Simulation summary

At the r²SCAN+rVV10 level, C18H18O [P21, No. 4] shows a mean Bader charge (C) of 0.02 e, a mean Bader charge (H) of 0.04 e and a mean Bader charge (O) of -1.20 e.